Computed values

r²SCAN+rVV10 gives BaGa4C5 (P-42m) an atomic volume of 18 Å^3/atom. r²SCAN+rVV10 predicts that MgAl₂TeSe₃ (Pnma, orthorhombic) has an atomic volume of 24 Å^3/atom. r²SCAN+U predicts that Mn₂Si₃O₈ (P4̄, tetragonal) has an atomic volume of 14 Å^3/atom. r²SCAN+U+rVV10 gives SnVO₂ (Pnnm, orthorhombic) an atomic volume of 14 Å^3/atom.